{"compound": "Bi2Si2O7", "space_group": "C2/m", "system": "+0.5% biaxial strain parallel to (001)", "method": "GW (G₀W₀@HSE06)", "computed smallest direct gap [eV]": 4.180}